Task: estimate the PET-OMat-S (machine-learned potential) result for rhombohedral Cd2Hg2ZnSe5 [R3m].
Answer: E_form -0.45 eV per atom

Task: estimate the RPA@r²SCAN result for cubic Ti3TaO [Pm-3m].
Answer: E_form -1.10 eV per atom

Q: What does RPA@r²SCAN give for ScNiAs [F-43m]?
A: The E_form is -1.04 eV per atom.

Task: estimate the PET-OMat-S (machine-learned potential) result for Hf2GeSb3 [P-4m2].
Answer: E_form -0.44 eV per atom

Q: What does vdW-DF3-opt2 give for rhombohedral Hf3Te2Se [R32]?
A: The E_form is -0.85 eV per atom.

Task: estimate the PET-OMat-S (machine-learned potential) result for orthorhombic Hf2V2CN3 [Pmm2].
Answer: E_form -1.19 eV per atom

Q: What does HSE06 give for CdAs2PbO6 [R3]?
A: The E_form is -1.03 eV per atom.

Q: What does HSE06 give for tetragonal AgCuHgPbSe4 [I-4] (remark: doubtful: it includes the strain energy of another functional's geometry)?
A: The E_form is -0.26 eV per atom.

Task: estimate the LDA result for tetragonal TiNbMoSi5 [P4/mmm] (remark: doubtful: it includes the strain energy of another functional's geometry).
Answer: E_form -0.08 eV per atom

Task: estimate the TM result for orthorhombic SnGe2SiO8 [Cmmm] (remark: doubtful: it includes the strain energy of another functional's geometry).
Answer: E_form -2.02 eV per atom

Task: estimate the LAK result for Sc2O2S [P-3m1].
Answer: E_form -3.36 eV per atom
Experiment gives Sc2O2S (hexagonal, P63/mmc) a formation enthalpy of -1828 kJ/mol (298 K).

Q: What does HSE06 give for rhombohedral Mg2NH [R-3m]?
A: The E_form is -0.55 eV per atom.

Task: estimate the OFR2 result for trigonal CoNiCuGa2 [P3m1].
Answer: E_form -0.16 eV per atom

Q: What does r2SCAN give for tetragonal Ta2VRh [P4/mmm]?
A: The E_form is -0.33 eV per atom.

Task: estimate the LDA result for trigonal KTlO2 [P-3m1].
Answer: E_form -1.36 eV per atom

Q: What does LDA give for tetragonal TiCu5Sb [P4/mmm]?
A: The E_form is 0.12 eV per atom.

Task: estimate the PET-OMat-S (machine-learned potential) result for hexagonal NiSi [P6_3/mmc].
Answer: E_form -0.04 eV per atom
Experiment gives NiSi (Pnma) a formation enthalpy of -86.1 kJ/mol (298 K).

Task: estimate the r2SCAN result for AgCuGa2S2Te2 [C2].
Answer: E_form -0.46 eV per atom

Task: estimate the PBEsol+D3 result for InBN2 [P-4m2].
Answer: E_form -0.16 eV per atom

Task: estimate the AM05 result for HfAu2Cu [P4/mmm].
Answer: E_form -0.33 eV per atom

Task: estimate the PBEsol result for monoclinic InGeI2Br [Cm].
Answer: E_form -0.59 eV per atom

Task: estimate the LDA result for trigonal Cd5ZnS2Te4 [P3m1] (remark: doubtful: it includes the strain energy of another functional's geometry).
Answer: E_form -0.42 eV per atom

Task: estimate the SCAN+rVV10 result for double perovskite Ba2YSbO6.
Answer: E_form -3.08 eV per atom

Q: What does rVV10 give for monoclinic NiGa2S4 [C2/m]?
A: The E_form is -0.67 eV per atom.